Simulation summary

* BiI3 (bismuth iodide), 2D slab: HSE06@PBE EA 3.61 eV
* PtSe2 (platinum diselenide), 2D slab: DFT-PBEsol EA 4.37 eV
* GeBiSbS4, 2D slab: DFT-PBEsol EA 5.01 eV
* GeSb2Se4, 2D slab: DFT (LDA) (remark: doubtful) EA 4.97 eV
* ordered W0.5Mo0.5S2, 2D slab, both in-plane lattice constants changed by +1.5%: DFT-PBE EA 4.38 eV
* Ge2SbScSe5, 2D slab, both in-plane lattice constants changed by +1%: DFT-PBEsol (remark: doubtful) EA 4.31 eV
* InSe (indium monoselenide), 2D slab, both in-plane lattice constants changed by +0.5%: r2SCAN+D4 EA 4.28 eV
* Bi2MnTe4, 2D slab: vdW-DF EA 3.94 eV
* ordered In0.75Ga0.25Te, 2D slab, both in-plane lattice constants changed by -3%: PBE+D3(BJ) (remark: doubtful) EA 3.92 eV
* AgBP2S6, 2D slab, both in-plane lattice constants changed by -0.75%: PBE0@PBE EA 3.74 eV
* MoSe2 (molybdenum diselenide), 2D slab, both in-plane lattice constants changed by +1.5%: DFT-PBEsol EA 4.02 eV
* InS (indium monosulfide), 2D slab, uniaxial strain of +0.8% in the sheet plane, transverse to the shortest primitive vector: DFT-PBE EA 4.68 eV
* MoSeTe, 2D slab, both in-plane lattice constants changed by +2%: DFT-r2SCAN (remark: doubtful) EA 4.48 eV
* ScSbSeTe2, sheet, +2% biaxial strain in its plane: DFT-HSE06 (remark: doubtful) EA 4.26 eV
* GeBi2STe3, 2D slab: DFT (LDA) (remark: doubtful) EA 4.62 eV
* ordered MoS1.5Te0.5, 2D slab: DFT-HSE06 (remark: doubtful) EA 3.51 eV
* ZrTiSnSe6, sheet, +2.4% biaxial strain in its plane: LAK EA 5.42 eV
* GeSc2SeTe3, 2D slab: rSCAN (remark: doubtful) EA 5.24 eV
* PbO (lead monoxide), 2D slab, ΔL/L0 = +6% along the in-plane direction orthogonal to a shortest lattice vector, other dimensions clamped: DFT-HSE06 EA 1.93 eV
* ZrMo2O8 (zirconium molybdate), 2D slab: DFT-PBEsol EA 5.57 eV
* MoSSe, 2D slab: DFT-PBE (remark: doubtful) EA 4.29 eV
* GeBiSbTe4, sheet, +1.5% uniaxial strain along a shortest lattice vector: HSE06@PBE (remark: doubtful) EA 4.05 eV
* Bi2S3 (bismuth trisulfide), 2D slab, uniaxial Δa/a0 = +3%, with a the shortest lattice vector: PBE+D3 EA 5.53 eV
* PtSnSe4, 2D slab, both in-plane lattice constants changed by +1%: DFT-PBEsol EA 4.65 eV
* MoTe2 (molybdenum ditelluride), 2D slab: DFT-PBE EA 3.80 eV
* ordered Bi2S1.5Te1.5, 2D slab: DFT-PBE EA 4.98 eV
* CdInAlS4, sheet: HSE06@PBE (remark: doubtful) EA 4.06 eV
* BSb, sheet: SCAN EA 4.17 eV
* PtTe2, sheet: PBE0@PBE EA 3.74 eV
* ordered WSe1.5S0.5, 2D slab, both in-plane lattice constants changed by +1.2%: DFT-r2SCAN (remark: doubtful) EA 3.82 eV
* CdI2 (cadmium(II) iodide), 2D slab, both in-plane lattice constants changed by +1%: HSE06@PBE EA 3.62 eV
* PTeAsSe2, 2D slab: DFT-HSE06 (remark: doubtful: the step to a band edge, which was taken from another method's bands, may not hold here) EA 4.56 eV